Within ωB97X-D3(BJ), gaseous TePh2 (name: diphenyltellurium) is found to have a charge on the Te atom from Hirshfeld population analysis (HPA) of 0.11 e and a Hirshfeld charge on each phenyl ligand of -0.05 e.